{"formula": "3C-silicon carbide", "sg": "F-43m, no. 216", "case": "tantalum interstitial (Ta_i)", "xc": "DFT-r2SCAN", "remark": "the spin is unsure; a lower state may be missing", "Ta site-projected magnetic moment inside the PAW augmentation sphere, defect charge +2 [Bohr magnetons]": 0.24, "Ta site-projected magnetic moment inside the PAW augmentation sphere, defect charge 0 [Bohr magnetons]": 0.25}